Calculations on CaYCuAs2 [P63mc, #186] with r2SCAN, with a core hole yield an average As 3d5/2 binding energy (core-hole method) of 40.35 eV and a ΔE_B of As 3d5/2 (max − min over sites) of 1.01 eV.